Computed values

PET-OMat-S (machine-learned potential) predicts that BaAgAl3 in I4mm has a shear modulus (Hill average) of 27.55 GPa, a Young's modulus (Hill average) of 69.78 GPa, an elastic constant C11 of 85.55 GPa, an elastic constant C12 of 20.60 GPa, an elastic constant C13 of 41.33 GPa and an elastic constant C33 of 70.45 GPa.